Relaxed structures from a DFT study of amorphous Ta54Al36N10; melt-quenched

They can include metastable forms, forms that only their symmetry keeps from distorting, and reference structures, such as a clean host or a free molecule. Many lattices were held, and may come from another functional. Learned potentials proposed many of the starting structures, and made any amorphous part.

A cell of the glass (50 Al, 14 N and 76 Ta atoms), relaxed in PBEsol with its volume free:
140
Lattice="13.0564 0 0 0 13.0564 0 0 0 13.0564" pbc="T T T"
Al 8.301 2.721 0.068
Al 8.571 12.401 0.249
Ta 10.12 5.63 0.283
Ta 1.557 12.891 0.509
Ta 7.737 7.612 0.565
N 2.856 1.491 0.696
Al 12.803 2.511 0.755
N 11.786 6.876 0.849
Ta 10.64 8.688 0.838
Al 6.36 0.632 0.955
Al 2.126 10.339 1.072
Al 4.335 4.262 1.217
Ta 12.929 5.157 1.213
Ta 11.13 0.582 1.264
Ta 4.927 6.919 1.275
Ta 7.337 5.089 1.432
Ta 4.483 11.555 1.482
Ta 0.385 8.044 1.582
Al 6.172 9.313 1.845
Ta 10.255 3.151 1.909
Ta 2.035 3.062 2.009
Ta 12.761 11.099 2.126
N 9.393 5.02 2.239
Ta 4.083 1.238 2.305
Al 6.476 2.804 2.438
Ta 2.511 5.963 2.357
Ta 9.834 11.294 2.429
Al 8.703 0.799 2.477
Al 9.269 6.973 2.599
Al 7.024 11.677 2.575
Ta 3.532 8.952 2.778
Al 0.391 0.626 2.942
N 1.846 7.701 3.233
Ta 8.421 9.368 3.437
Ta 2.379 11.776 3.359
Ta 12.834 3.291 3.489
Ta 11.451 8.88 3.481
N 4.258 10.92 3.519
N 3.275 2.599 3.623
Al 10.956 5.246 3.63
Al 5.04 5.255 3.649
Ta 6.805 7.298 3.834
N 11.5 11.088 3.792
Al 1.002 9.353 3.851
Ta 10.973 0.15 4.112
Ta 8.129 4.748 4.073
Ta 0.274 6.525 4.06
Al 10.375 2.74 4.542
Ta 5.09 12.659 4.529
Al 7.777 1.865 4.614
Ta 5.566 9.793 4.638
Ta 2.505 4.22 4.688
Ta 5.009 2.624 4.939
Ta 2.216 1.325 4.975
Ta 3.123 7.31 4.998
Ta 0.158 11.756 5.121
Ta 7.924 12.042 5.062
Ta 9.915 7.385 5.163
N 0.868 3.017 5.318
Ta 10.187 10.499 5.288
Al 12.44 4.575 5.977
Al 2.106 9.74 6.014
Ta 12.493 1.677 6.066
Ta 12.589 8.293 6.123
Al 2.959 12.054 6.133
N 3.383 2.778 6.238
Al 9.762 4.493 6.235
Ta 5.456 6.395 6.189
Ta 7.666 9.293 6.274
Al 1.418 6.024 6.505
Ta 7.037 3.772 6.58
Ta 6.614 1.008 6.811
Ta 7.985 6.449 6.783
Al 11.222 12.47 6.786
Ta 9.468 1.606 6.894
Al 4.359 8.965 7.128
Ta 5.615 11.481 7.067
Ta 1.632 3.323 7.321
Ta 3.959 0.982 7.428
Al 10.128 8.889 7.391
Al 4.502 3.795 7.528
Ta 8.702 11.663 7.703
Ta 1.028 0.123 7.77
Ta 10.876 6.341 7.78
N 12.908 7.078 7.775
Al 0.217 10.488 7.754
N 7.832 2.371 8.033
Ta 1.765 8.151 8.072
Al 3.476 6.124 8.287
Ta 11.464 3.361 8.36
Al 6.449 8.034 8.351
Ta 8.724 4.208 8.658
Ta 2.883 10.868 8.677
Ta 0.283 5.405 8.906
Al 10.928 10.89 8.956
Ta 6.097 5.425 9.088
Al 6.851 12.902 9.149
Ta 11.5 0.566 9.152
Ta 12.157 8.357 9.334
Ta 6.273 2.661 9.45
Al 8.59 6.66 9.382
Ta 0.725 2.218 9.546
Ta 8.738 9.321 9.545
Ta 8.994 1.637 9.73
Ta 6.16 10.301 9.725
Al 4.535 12.532 9.866
Al 3.662 2.051 10.002
Ta 4.086 8.341 9.959
N 10.029 3.445 10.073
Al 2.492 4.289 10.052
Ta 0.042 11.579 10.332
Ta 10.8 5.382 10.427
Al 1.504 9.249 10.407
Al 1.969 6.74 10.525
Al 8.749 11.823 10.511
Al 2.13 0.096 10.623
N 5.795 4.277 10.832
Al 6.78 7.799 10.921
Al 10.872 9.66 11.278
Al 7.02 0.952 11.522
Al 0.046 4.332 11.477
Ta 7.647 5.161 11.622
Ta 4.649 5.9 11.614
Al 9.519 7.534 11.579
Al 10.36 0.403 11.692
Ta 3.227 10.898 11.667
Al 12.864 0.922 11.754
Ta 12.564 7.123 11.929
Ta 10.738 3.025 11.981
Ta 2.096 2.561 12.165
Al 6.002 11.6 12.171
Ta 8.234 9.875 12.347
Ta 4.216 0.654 12.406
Ta 5.686 3.027 12.434
Al 5.176 9.132 12.483
Ta 0.188 9.859 12.541
Al 2.164 5.308 12.796
Ta 2.654 8.042 12.758
N 6.324 6.178 12.919
Al 11.081 11.351 13.041

A cell of the glass (50 Al, 14 N and 76 Ta atoms), relaxed in PBEsol with its volume free:
140
Lattice="13.0249 0 0 0 13.0249 0 0 0 13.0249" pbc="T T T"
Ta 8.524 3.17 0.071
Ta 4.769 5.658 0.213
Al 3.668 8.185 0.225
Ta 0.504 11.067 0.421
Al 2.239 0.822 0.451
Ta 11.236 3.24 0.63
Al 7.689 5.941 0.564
Ta 4.177 2.788 0.773
Al 3.228 11.01 0.762
Al 8.154 8.577 0.904
Ta 5.989 10.431 0.884
Al 8.683 11.098 1.114
Al 6.488 1.57 1.243
N 3.197 4.617 1.312
Ta 10.204 6.66 1.27
Ta 12.654 0.536 1.417
Ta 1.996 6.297 1.416
Al 11.135 11.18 1.611
Ta 9.765 0.535 1.836
Al 12.597 7.911 1.763
Al 6.509 4.104 1.955
Al 5.561 7.656 2.04
N 9.723 2.647 2.067
Al 0.337 2.919 2.088
Al 4.352 13.003 2.08
Al 2.016 9.097 2.187
Ta 12.294 5.283 2.411
N 12.853 11.665 2.378
Al 9.988 9.047 2.648
Ta 6.982 12.439 2.652
Ta 2.624 2.003 2.81
Ta 9.506 4.554 2.959
Ta 1.784 11.978 3.053
Ta 4.148 4.92 3.208
Al 8.239 6.895 3.218
Ta 8.126 2.103 3.443
Ta 7.045 9.605 3.436
Ta 4.396 10.52 3.431
Ta 5.252 2.24 3.583
Ta 12.554 9.872 3.55
Al 9.206 11.327 3.63
Ta 11.254 2.437 3.743
Al 1.39 4.366 3.813
Ta 1.009 7.149 3.929
Ta 11.644 12.579 3.91
Ta 11.153 7.28 4.11
Ta 3.635 7.655 4.155
Al 0.718 1.155 4.426
Al 3.612 0.29 4.622
Ta 7.134 4.393 4.623
Al 6.033 6.824 4.638
Al 1.827 9.789 4.673
Al 3.198 3.05 5.241
N 3.77 9.541 5.192
Ta 6.119 12.448 5.177
Ta 12.127 5.13 5.342
Al 8.857 8.384 5.312
Ta 9.222 0.222 5.421
Al 9.345 5.602 5.535
Ta 10.842 10.118 5.651
Ta 9.42 2.848 5.846
N 11.563 3.119 5.847
N 11.156 12.244 5.946
Al 6.561 2.133 5.959
Ta 2.148 5.577 6.032
Ta 5.686 9.248 5.957
Al 8.026 10.83 6.213
Ta 0.161 11.397 6.172
Ta 0.05 8.069 6.257
Ta 3.38 11.309 6.299
Ta 4.982 4.756 6.412
Ta 11.872 1.111 6.473
Ta 0.647 3.229 6.5
Ta 2.771 8.347 6.696
Al 1.732 0.585 6.807
Ta 7.451 6.909 6.984
Ta 10.806 7.034 7.232
Al 4.611 0.744 7.251
Al 7.565 4.154 7.321
N 1.679 6.79 7.613
Al 4.961 7.282 7.607
Ta 7.556 0.355 7.699
Al 5.685 11.398 7.741
Ta 10.11 11.803 7.762
Ta 2.942 2.877 7.921
Ta 10.805 4.046 7.862
Al 9.234 8.976 8.039
Al 9.939 1.445 8.3
Ta 12.081 9.745 8.3
N 12.477 7.673 8.405
Ta 0.105 5.651 8.48
Al 1.644 10.756 8.454
Ta 3.182 5.492 8.612
Al 4.106 9.522 8.675
Ta 5.421 2.879 8.779
Al 6.064 5.512 8.892
Al 12.545 2.351 9.021
Al 7.824 10.887 9.048
Ta 8.933 5.993 9.073
Ta 1.43 8.162 9.249
Al 1.582 0.839 9.368
Ta 6.859 8.256 9.418
Al 3.727 12.177 9.521
Al 11.814 12.712 9.69
Ta 8.087 2.965 9.78
N 9.879 4.163 9.798
Al 6.04 0.399 9.941
Al 1.763 3.407 10.211
Ta 10.284 10.313 10.263
Ta 8.893 12.983 10.267
Ta 11.741 7.624 10.413
N 12.626 5.704 10.545
Ta 4.344 7.238 10.464
Ta 5.604 10.474 10.726
Al 12.955 10.314 10.854
Ta 10.468 2.204 11.009
Al 4.153 4.37 10.965
Ta 3.596 1.643 11.058
Ta 1.675 6.007 11.145
N 2.485 7.913 11.124
Ta 2.98 9.944 11.17
Al 12.519 3.94 11.255
Al 6.968 5.355 11.259
Ta 8.876 7.647 11.401
Al 1.976 12.364 11.448
N 8.35 1.724 11.522
Ta 0.082 1.338 11.67
Ta 9.888 5.033 11.652
Ta 8.068 10.328 11.713
Ta 6.096 2.588 11.801
N 10.695 6.977 12.222
Ta 6.136 8.022 12.263
Ta 10.777 12.327 12.298
Ta 4.927 12.725 12.345
Ta 0.992 8.46 12.494
Al 7.798 0.078 12.708
Ta 12.539 6.122 12.787
Ta 11.042 9.114 12.804
N 11.245 1.227 12.915
Ta 1.704 3.789 12.962

A cell of the glass (50 Al, 14 N and 76 Ta atoms), relaxed in PBEsol with its volume free:
140
Lattice="13.0612 0 0 0 13.0612 0 0 0 13.0612" pbc="T T T"
Ta 9.297 0.427 0.008
Al 8.59 7.368 0.129
Ta 11.435 7.427 0.136
N 11.054 12.134 0.057
Al 0.498 11.551 0.275
Ta 7.996 10.155 0.393
Ta 3.586 12.25 0.407
Ta 3.858 8.797 0.649
N 5.996 9.331 0.599
Al 4.74 6.306 0.663
Al 0.009 2.104 0.881
Ta 10.884 10.196 0.887
Ta 6.613 12.939 0.882
Ta 3.046 2.072 0.957
Ta 0.551 8.905 0.982
N 4.697 0.822 1.066
Al 2.058 6.592 1.473
Ta 9.443 5.438 1.746
Al 6.717 4.8 1.767
Al 5.707 2.337 1.857
Ta 11.512 12.873 1.94
N 9.642 0.561 2.038
Ta 8.477 2.283 1.953
Ta 6.735 7.842 1.954
Al 1.127 4.061 2.059
Ta 2.454 10.727 2.161
Al 12.32 5.795 2.319
Ta 5.48 10.503 2.307
Ta 3.806 4.377 2.366
Ta 1.376 0.171 2.464
Ta 9.355 8.402 2.553
Ta 8.445 11.941 2.642
N 3.696 9.186 2.788
Al 10.868 3.479 2.853
Al 13.003 10.804 2.908
N 6.238 12.333 2.976
Ta 11.835 8.341 3.062
Ta 4.189 0.063 3.205
Ta 4.232 7.252 3.292
Al 12.625 1.795 3.577
Ta 1.612 8.581 3.634
N 6.199 6.989 3.848
Ta 2.337 2.339 3.902
Ta 10.495 10.677 3.91
Ta 6.938 0.955 4.089
Ta 9.896 1.013 4.052
Ta 8.051 3.815 4.079
Al 2.114 5.733 4.173
Al 8.052 6.694 4.152
Ta 10.471 5.725 4.278
Al 5.192 2.917 4.363
Al 8.029 9.703 4.517
Ta 3.873 9.935 4.741
Al 12.201 12.598 4.755
Ta 0.081 4.082 4.852
Al 12.886 6.885 5.043
Ta 6.036 11.546 4.958
Ta 1.936 11.998 4.992
Ta 5.75 5.457 5.195
N 3.986 12.098 5.19
Al 12.63 9.727 5.346
Al 10.527 3.198 5.49
Ta 5.963 8.296 5.527
Al 8.643 12.193 5.51
Ta 10.197 8.138 5.59
Ta 3.981 1.052 5.992
Ta 0.891 1.324 5.996
Ta 3.292 3.942 5.953
Al 8.292 2.068 6.076
Al 3.448 6.916 6.143
Ta 8.507 5.096 6.343
Al 1.745 8.99 6.476
Al 10.473 10.719 6.676
Al 11.391 5.314 6.77
Ta 10.645 0.62 6.969
N 4.78 5.007 7.005
Ta 1.103 5.482 7.109
Ta 6.714 0.153 7.2
Al 0.235 11.971 7.202
Ta 6.074 3.302 7.271
Al 8.061 7.782 7.313
Al 6.886 10.362 7.305
Ta 4.318 11.691 7.296
Al 12.39 3.038 7.37
Al 12.4 7.673 7.496
Al 4.253 8.985 7.483
Al 1.989 2.791 8.11
Ta 9.57 3.108 8.113
Ta 5.605 6.649 8.117
N 8.793 0.901 8.187
Al 2.286 0.167 8.251
Al 9.935 6.077 8.736
Ta 8.788 11.837 8.705
Ta 4.739 1.348 8.78
Ta 3.604 4.839 8.754
Ta 2.254 7.453 8.838
Ta 10.187 8.99 8.758
Al 2.341 10.478 8.752
Al 11.444 11.704 8.839
Al 7.586 4.86 8.912
Ta 12.975 1.13 9.106
Al 13.045 9.485 9.165
Al 5.914 11.928 9.501
Ta 10.244 0.991 9.845
Ta 7.457 1.317 9.809
Ta 11.527 3.978 9.846
Al 7.42 9.672 9.871
Al 1.051 5.163 10.01
Al 7.908 7.171 9.974
Ta 4.453 9.336 10.102
Al 5.71 3.455 10.211
Ta 12.051 7.015 10.185
Ta 0.584 11.845 10.393
Al 3.509 12.214 10.489
N 11.873 2.117 10.645
Ta 2.993 2.56 10.628
Al 8.977 3.415 10.647
N 2.846 8.187 10.788
N 3.927 4.406 10.886
Ta 4.094 6.497 11.046
Ta 9.662 8.85 11.328
Ta 10.441 11.421 11.266
Al 0.459 2.849 11.44
Ta 7.786 11.981 11.361
Ta 9.942 5.662 11.619
Al 12.436 9.469 11.665
Ta 5.121 1.018 11.84
Ta 2.278 10.107 11.826
Ta 1.305 7.304 11.855
Ta 6.29 8.142 11.921
Ta 12.014 0.6 12.049
N 7.338 0.843 12.013
Al 6.983 5.497 11.989
Ta 1.695 0.562 12.13
Ta 5.393 10.782 12.195
Ta 7.399 2.815 12.614
Ta 2.352 4.662 12.575
Ta 4.878 3.875 12.741
Ta 12.578 5.083 12.653
Al 10.383 3.206 13.04
